DFT-r2SCAN run on Ru2TaVO8 (Imm2, orthorhombic), biaxially strained by +1.2% in the (010) plane finished: d_max from V to its first coordination shell = 2.070 Å, out-of-plane strain ε⊥ for the (010) orientation = -0.669 %